First-principles data

[HSE] tetragonal ordered Mg0.2Cd0.8O in I4/m, +1% (100) biaxial strain: lowest optical phonon frequency at Γ (imaginary shown as negative) = -50.41 cm-1
[PET-OMAD-S+D3(BJ) (machine-learned potential)] rhombohedral ordered Zn0.25Cd0.75Te in R3m: lowest optical phonon frequency at Γ (imaginary shown as negative) = 22.43 cm-1
[r²SCAN] monoclinic PbSn5Se6 in C2/m: lowest optical phonon frequency at Γ (imaginary shown as negative) = -50.01 cm-1
[r2SCAN+rVV10] monoclinic MoSTe in C2/m: lowest optical phonon frequency at Γ (imaginary shown as negative) = -227.3 cm-1
[r²SCAN] rhombohedral CoNi2Al in R-3m: lowest optical phonon frequency at Γ (imaginary shown as negative) = 94.41 cm-1
[GGA-PBEsol] monoclinic LaScTa2O8 in C2, -3% (100) biaxial strain: lowest optical phonon frequency at Γ (imaginary shown as negative) = 84.18 cm-1, orientationally averaged electronic relative permittivity εr,∞ = 5.184, direction-averaged n(0) = 2.277
[optB88-vdW] cubic Ru2Si in Fm-3m, at 12 GPa: lowest optical phonon frequency at Γ (imaginary shown as negative) = 209.3 cm-1
[GGA-PBEsol] rhombohedral Hg2Zn3S2Te3 in R3m, +1% biaxial strain parallel to (10-10), zero out-of-plane strain: lowest optical phonon frequency at Γ (imaginary shown as negative) = 20.14 cm-1
[r2SCAN+rVV10] SnW2Se6 in C2/m: lowest optical phonon frequency at Γ (imaginary shown as negative) = 60.98 cm-1
[AM05] hexagonal BaLaZn4 in P6/mmm: lowest optical phonon frequency at Γ (imaginary shown as negative) = 59.61 cm-1
[optB88-vdW] orthorhombic IrSi2 in Pnnm: lowest optical phonon frequency at Γ (imaginary shown as negative) = 59.71 cm-1
[LDA] Hg3SSeTe in Imm2: lowest optical phonon frequency at Γ (imaginary shown as negative) = 16.49 cm-1
[r²SCAN] PbZn3Se4 in P-43m: lowest optical phonon frequency at Γ (imaginary shown as negative) = 44.59 cm-1
[LDA] rhombohedral GeSb2Se2Te2 in R-3m: lowest optical phonon frequency at Γ (imaginary shown as negative) = 30.44 cm-1
[GGA-PBEsol] trigonal Be2ZnAs2 in P3m1: lowest optical phonon frequency at Γ (imaginary shown as negative) = 30.82 cm-1
[HSE] cubic Ti3Sn in Pm-3m, +1.6% biaxial strain parallel to (001), zero out-of-plane strain: lowest optical phonon frequency at Γ (imaginary shown as negative) = 106.9 cm-1
[HSE12] hexagonal W2GaC in P63/mmc, at 1.5 GPa: lowest optical phonon frequency at Γ (imaginary shown as negative) = 62.13 cm-1
[r²SCAN] SnGe5Si2 in Cmm2, +4.5% biaxial strain in the (001) plane: lowest optical phonon frequency at Γ (imaginary shown as negative) = 77.78 cm-1
[SevenNet-l3i5 (machine-learned potential)] rhombohedral Sr2LaBiO6 in R-3: lowest optical phonon frequency at Γ (imaginary shown as negative) = 88.70 cm-1
[r2SCAN+D3(BJ)] trigonal HfZrPtS6 in P3m1: lowest optical phonon frequency at Γ (imaginary shown as negative) = 22.92 cm-1
[r²SCAN] monoclinic CdZnHg4Se4Te2 in Cm, at 4 GPa: lowest optical phonon frequency at Γ (imaginary shown as negative) = 10.67 cm-1
[SevenNet-0 (machine-learned potential)] YIn2GaN4 in Pm: lowest optical phonon frequency at Γ (imaginary shown as negative) = 78.77 cm-1
[GGA-PBEsol] InGa2P2Sb in Imm2, -1.5% uniaxial strain along [010]: lowest optical phonon frequency at Γ (imaginary shown as negative) = 38.68 cm-1
[r²SCAN] Al3PAs2 in P3m1, +1% uniaxial strain along [1-100]: lowest optical phonon frequency at Γ (imaginary shown as negative) = 72.94 cm-1, isotropic average of the lattice thermal conductivity tensor at 300 K = 59.88 W m-1 K-1, in-plane (⊥ c) lattice thermal conductivity at 300 K = 66.94 W m-1 K-1, phonon thermal conductivity along the c-axis at 300 K = 45.76 W m-1 K-1, isotropic average of the lattice thermal conductivity tensor at 300 K in the absence of isotopic disorder = 59.88 W m-1 K-1